DFT results

When Sr2SnTiO6 (space group I4/m, no. 87) is calculated with r2SCAN, the ΔE_f is -2.96 eV per atom.
We ran PET-OMat-S+D3(BJ) (machine-learned potential) on ScSbSe2Te (space group R3m, no. 160) and found that its ΔE_f is -0.82 eV per atom.
When MnCu5 (space group P2/m) (+2.25% uniaxial strain along [001]) is calculated with r2SCAN+rVV10, the total magnetic moment per atom is 0.68 Bohr magnetons per atom.
When CaMgNb2P4 (space group P4/mmm) is calculated with MACE-MPA-0 (machine-learned potential), the bulk modulus K is 90 GPa.